Simulation summary

Calculations on BaPd$_2$Cd$_2$ (P4/nmm, tetragonal) with DFT (r2SCAN) yield a volume per atom of 24 Å3/atom.

Calculations on InGaF4 (Cmcm) with DFT (r2SCAN) yield a volume per atom of 16 Å3/atom.

Calculations on NaMnBi (P4/nmm, tetragonal) with r2SCAN+rVV10 yield a volume per atom of 26 Å3/atom.

With DFT (r2SCAN), we obtain for NiH (nickel hydride) (Fm$\bar{3}$m, cubic) a crystallographic density D$_x$ of 7.96 g/cm³, an atomisation energy per atom of 3.50 eV atom⁻¹ and a DOS(E$_F$) of 0.37 per eV per atom.